Re(0001)/w-Ga0.67Sc0.33N(0001)/Re(0001) junction in short circuit, 8 cation planes thick, ordered alloy with zigzag chains of the rarer cation, hcp Re strained to fit the film, single domain, planes counted from the interface that the polarization points away from
functional: r2SCAN+rVV10
remark: not checked against measurements; an interface reacted
polar cation–anion off-centring along the film normal in cation layer 1: 0.82 Å
polar cation–anion off-centring along the film normal in cation layer 2: 0.55 Å
polar cation–anion off-centring along the film normal in cation layer 3: 0.58 Å
polar cation–anion off-centring along the film normal in cation layer 4: 0.59 Å
polar cation–anion off-centring along the film normal in cation layer 5: 0.59 Å
polar cation–anion off-centring along the film normal in cation layer 6: 0.59 Å

metal–ferroelectric–metal stack (P4mm BaTiO3 (001) film, IrO2 (110) electrodes with O termination, short-circuited), 11 cation planes thick, ending in TiO2, rutile IrO2 strained to fit the film, abrupt single-domain model, polarity named as it started, planes counted from the interface that the polarization points away from
functional: r2SCAN+rVV10
remark: not checked against measurements; the film didn't stay uniform, so its phase and any polarization are only the starting ones
polar cation–anion off-centring along the film normal in cation layer 1: 0.21 Å
polar cation–anion off-centring along the film normal in cation layer 2: 0.19 Å
polar cation–anion off-centring along the film normal in cation layer 3: 0.07 Å
polar cation–anion off-centring along the film normal in cation layer 4: 0.06 Å
polar cation–anion off-centring along the film normal in cation layer 5: 0.07 Å
polar cation–anion off-centring along the film normal in cation layer 6: 0.06 Å

short-circuited Cr/o-ZrO2/Cr heterostructure (polar Pca2_1 phase, all layers (111)-oriented), 6 cation planes thick, bcc Cr strained to fit the film, abrupt single-domain model, polarization counted from cubic fluorite, planes counted from the interface that the polarization points away from
functional: r2SCAN+rVV10
remark: not checked against measurements; the electrode is strained by up to 6.5%; an electrode reconstructed
polar cation–anion off-centring along the film normal in cation layer 1: 0.19 Å
polar cation–anion off-centring along the film normal in cation layer 2: 0.20 Å
polar cation–anion off-centring along the film normal in cation layer 3: 0.20 Å
polar cation–anion off-centring along the film normal in cation layer 4: 0.19 Å
polar cation–anion off-centring along the film normal in cation layer 5: 0.20 Å
polar cation–anion off-centring along the film normal in cation layer 6: 0.24 Å

shorted capacitor of wurtzite AlN (0001) on Pt(111) and under Ti-ended TiN(111), 8 cation planes thick, fcc Pt and rock-salt TiN strained to fit the film, abrupt single-domain model, polarized away from the top interface, planes counted from the interface that the polarization points away from
functional: r2SCAN+rVV10
remark: not checked against measurements
polar cation–anion off-centring along the film normal in cation layer 1: 0.59 Å
polar cation–anion off-centring along the film normal in cation layer 2: 0.60 Å
polar cation–anion off-centring along the film normal in cation layer 3: 0.60 Å
polar cation–anion off-centring along the film normal in cation layer 4: 0.60 Å
polar cation–anion off-centring along the film normal in cation layer 5: 0.61 Å
polar cation–anion off-centring along the film normal in cation layer 6: 0.61 Å

a shorted capacitor of wurtzite AlN (0001) between Ru(0001) electrodes, 8 cation planes thick, hcp Ru strained to fit the film, abrupt single-domain model, with 1/3 N added for each outermost cation at its top interface, polarized toward the top interface, planes counted from the interface that the polarization points away from
functional: r2SCAN+rVV10
remark: not checked against measurements
polar cation–anion off-centring along the film normal in cation layer 1: 0.56 Å
polar cation–anion off-centring along the film normal in cation layer 2: 0.58 Å
polar cation–anion off-centring along the film normal in cation layer 3: 0.58 Å
polar cation–anion off-centring along the film normal in cation layer 4: 0.58 Å
polar cation–anion off-centring along the film normal in cation layer 5: 0.58 Å
polar cation–anion off-centring along the film normal in cation layer 6: 0.59 Å

Rh(111)/wz-Ga0.67Sc0.33N(0001)/Rh(111) heterostructure under short-circuit conditions, 8 cation planes thick, ordered alloy with zigzag chains of the rarer cation, fcc Rh strained to fit the film, abrupt single-domain model, planes counted from the interface that the polarization points away from
functional: r2SCAN+rVV10
remark: not checked against measurements
polar cation–anion off-centring along the film normal in cation layer 1: 0.57 Å
polar cation–anion off-centring along the film normal in cation layer 2: 0.59 Å
polar cation–anion off-centring along the film normal in cation layer 3: 0.59 Å
polar cation–anion off-centring along the film normal in cation layer 4: 0.59 Å
polar cation–anion off-centring along the film normal in cation layer 5: 0.59 Å
polar cation–anion off-centring along the film normal in cation layer 6: 0.59 Å

short-circuited stack of SrO-ended SrRuO3(001) bottom electrode, tetragonal P4mm BaTiO3 (001) film and SrO-ended SrMoO3(001) top electrode, 17 cation planes thick, ending in TiO2, cubic perovskite SrRuO3 and cubic perovskite SrMoO3 strained to fit the film, abrupt single-domain model, polarized away from the top interface, reached by spontaneous reversal from the opposite polarity, planes counted from the interface that the polarization points away from
functional: r2SCAN+rVV10
remark: not checked against measurements
polar cation–anion off-centring along the film normal in cation layer 1: 0.14 Å
polar cation–anion off-centring along the film normal in cation layer 2: 0.13 Å
polar cation–anion off-centring along the film normal in cation layer 3: 0.13 Å
polar cation–anion off-centring along the film normal in cation layer 4: 0.12 Å
polar cation–anion off-centring along the film normal in cation layer 5: 0.13 Å
polar cation–anion off-centring along the film normal in cation layer 6: 0.11 Å